First-principles data

When KCl (Fm-3m) is measured, the electron affinity is 0.413 eV. With DFT (PBE), we obtain for the (110) surface plane of B2 potassium chloride (Pm-3m, #221) (13.6 Å thick film) an electron affinity of 1.3 eV.

With PBEsol+SOC, we obtain for a two-dimensional structure of ordered GaTe0.5Se0.5 (remark: doubtful) an electron affinity of 3.9 eV.